{"formula": "BaSnB2O6", "sg": "R-3, rhombohedral", "case": "at 600 K", "xc": "r²SCAN", "frequency below which heat is carried in 100 nm grains (50%) [cm-1]": 62, "frequency below which heat is carried in 100 nm grains (90%) [cm-1]": 229}
{"formula": "AlCdAsSe", "sg": "R3m, rhombohedral", "xc": "r2SCAN+rVV10 and r2SCAN", "elastic constant (C11) [GPa]": 105, "elastic constant (C12) [GPa]": 43.0, "elastic constant (C13) [GPa]": 40.8, "elastic constant (C33) [GPa]": 127, "elastic constant (C44) [GPa]": 23.2, "elastic constant (C14) [GPa]": -8.9}